First-principles data

amorphous InGaZnO4 of low density (5.53 g/cm³), O atom (bonded to 1 In, 1 Ga and 1 Zn; 2.84 Å from the defect) at an O vacancy holding one H (charge +1; as H on metal; the missing O was bonded to 3 In and 1 Ga; nearest metals Ga at 1.9 Å, In at 2.5 Å, In at 2.5 Å, In at 2.6 Å and Ga at 3.3 Å) / LAK on r2SCAN geometries (remark: such values missed their lab check; a learned potential made the glass) / C_Q (e²qQ/h) of ¹⁷O: 4.61 MHz